Task: estimate the r2SCAN result for Sn₂GeSi₅ (P3m1, no. 156) (biaxial ε∥ = -0.8%, (0001) plane).
Answer: theoretical band gap 0.0 eV

Task: estimate the r2SCAN result for Cs2HfBr5I (I4mm) (+2% uniaxial strain along [110]).
Answer: theoretical band gap 3.1 eV